Computed values

monoclinic AuCs6H5 (No. 12) by r2SCAN+rVV10 → electron DOS effective mass 1.2 m0, conduction band effective density of states Nc at 300 K 3.1e+19 cm^-3, energy separation between the two lowest conduction bands 0.60 eV, hole effective mass 0.79 m0, hole DOS mass mdh 1.6 m0, 300 K effective density of valence-band states NV 5.3e+19 cm^-3